Task: estimate the r²SCAN+rVV10 result for CmTc$_{2}$O$_{8}$ (P$\bar{3}$m1).
Answer: magnitude of the Cm spin magnetic moment with spin-orbit coupling 6.14 μ_B, modulus of the Tc atomic spin moment with SO coupling 0.18 μ_B and total m$_{s}$ (with SOC) 5.88 μB per formula unit

Task: estimate the r²SCAN+U+rVV10 result for Cr1 I6 Mn1 Tl1 (P312).
Answer: modulus of the Mn atomic spin moment with SO coupling 4.61 μ_B, modulus of the Cr atomic spin moment with SO coupling 3.25 μ_B and total m$_{s}$ (with SOC) 8.02 μB per formula unit

Q: What does r²SCAN give for La1 Np1 O6 Sc1 (P$\bar{3}$1c)?
A: The modulus of the Np atomic spin moment with SO coupling is 0.93 μ_B and the total m$_{s}$ (with SOC) is 0.94 μB per formula unit.

Task: estimate the r²SCAN+U result for O8 Pu1 Rb3 V2 (P$\bar{3}$m1).
Answer: modulus of the Pu atomic spin moment with SO coupling 4.19 μ_B and total m$_{s}$ (with SOC) 4.85 μB per formula unit